Calculated properties

Task: estimate the PBE+U result for V$_{2}$S$_{2}$O$_{11}$ (C2/c, no. 15).
Answer: a-axis length 15.33 angstrom, unit-cell parameter b 5.499 angstrom, c lattice constant 10.19 angstrom and lattice parameter β (conventional cell) 108.6 °

Task: estimate the MACE-MPA-0 (machine-learned potential) result for Sr$_{2}$TiSnO$_{6}$ (P4mm, no. 99) ((001)-plane biaxial strain: +0.75%).
Answer: energy relative to the unstrained structure 1.381 meV/atom and average in-plane stress (tensile positive) 2.213 GPa

Task: estimate the PBEsol result for HFeO$_{2}$ (P$\bar{1}$, no. 2) (at 4 GPa).
Answer: computed E$_{gap}$ 0.31 eV

Task: estimate the PBEsol result for Au$_{3}$Cd$_{2}$ (C2/m, no. 12).
Answer: mean atomic volume 17.9 Å^3/atom

Task: estimate the PBEsol result for MnCoS$_{2}$ (R$\bar{3}$m, no. 166) (+2% strain along the [0001] axis, no transverse cell relaxation).
Answer: magnetic moment per atom 1.10 Bohr magnetons per atom

Q: What does PBEsol give for ordered Sc$_{0.5}$In$_{0.5}$Co$_{3}$N (P4/mmm, no. 123) ((001)-plane biaxial strain: -2%)?
A: The a-axis length is 3.709 angstrom, the c lattice constant is 7.706 angstrom, the density is 8.482 g cm⁻³, the average nearest-neighbor distance ⟨d$_{NN}$⟩ is 2.022 angstrom, the shortest Co–neighbor distance in the first coordination shell is 1.854 angstrom and the longest Co–X distance (X = first-shell neighbor) is 1.944 angstrom.

Task: estimate the PBE result for a 2D slab of VSe$_{2}$.
Answer: conduction band minimum below the vacuum level 5.29 eV

Task: estimate the PBE+D3(BJ) result for rhombohedral Cd2AsBr (R3m, #160).
Answer: a-axis length 4.472 angstrom, c lattice constant 21.34 angstrom, density 5.116 g cm⁻³ and average nearest-neighbor distance ⟨d$_{NN}$⟩ 2.639 angstrom

Q: What does LDA give for TaSi$_{2}$C$_{3}$ (P3m1, no. 156)?
A: The density of states N(E) averaged over approximately E$_{F}$ ± 0.2 eV is 0.329 states/eV per atom.

Task: estimate the PBEsol result for ordered ZnS$_{0.5}$Se$_{0.5}$ (P3m1, no. 156) ((0001)-plane biaxial strain: +0.8%).
Answer: average electron effective mass 0.13 m0

Task: estimate the vdW-DF result for HfMoPt8 (P-1) (+1.2% uniaxial strain along [001]).
Answer: mean atomic volume 16.7 Å^3/atom

Q: What does LDA give for NdSe (Fm$\bar{3}$m, no. 225) (in the unit cell of NdTe)?
A: The density of states N(E) averaged over approximately E$_{F}$ ± 0.2 eV is 3.242 states/eV per atom, the ⟨v$_{F}$⟩ is 0.572 10⁵ m/s, the spin polarisation of the electronic states near the Fermi level is 95.02 % and the maximum spin magnetic moment on a single atom is 3.964 Bohr magnetons.
As measured, unstrained NdSe (cubic, Fm-3m) has an ordered moment of 1.57 μB (for Nd, 4.2 K).

Task: estimate the PBEsol result for Sc2GeSiO7 (Cm).
Answer: formation energy from the elements -2.89 eV atom⁻¹

Task: estimate the SCAN result for HfNb$_{5}$C$_{5}$ (Cm, no. 8).
Answer: density of states N(E) averaged over approximately E$_{F}$ ± 0.4 eV 0.276 states/eV per atom

Q: What does r2SCAN give for Ni$_{3}$HgO$_{4}$ (Pm$\bar{3}$n, no. 223)?
A: The formation energy from the elements is -0.72 eV atom⁻¹.

Task: estimate the PBE result for PbIBr (P4/nmm).
Answer: formation energy from the elements -0.82 eV atom⁻¹